DFT results

r²SCAN gives Hf4VN4(3 1 0) surface in I4/m a γ_surf of 1.70 J/m2.